trigonal As2 Ba1 Pt2 Sr1 [P-3m1, trigonal], 1 + 1 superlattice
functional: DFT-LDA
crystallographic density Dx: 8.913 g/cm³
mean nearest-neighbor separation: 2.745 Å
lattice parameter a: 4.246 Å
cell parameter along the c axis: 9.130 Å
average distance from Sr to its 12 nearest neighbors: 3.281 Å
average distance from Ba to its 12 nearest neighbors: 3.420 Å